First-principles data

Ga dangling bond with two As and one O back-bond near the Al₂O₃/cation-terminated In₀.₅Ga₀.₅As(001) interface, 0.5 Å into the In0.5Ga0.5As from interface 1, the upper cation-terminated (001) face of In0.5Ga0.5As against Al2O3, total charge 0, reaction: Ga-H + HF → Ga-F + H2; r²SCAN+rVV10 (remark: one path at one site in one model; not checked against measurements); energy of the initial state relative to the neutral passivated site alone and HF in the gas: -0.55 eV; energy of the transition state relative to the neutral passivated site alone and HF in the gas: -0.17 eV; energy of the final state relative to the neutral passivated site alone and HF in the gas: -1.14 eV; reaction energy from separated reactants to separated products: -1.02 eV